{"compound": "Mn2(OH)2BrCl", "space_group": "P3m1, trigonal", "method": "r2SCAN+U+rVV10", "volume [Å³ per atom]": 14}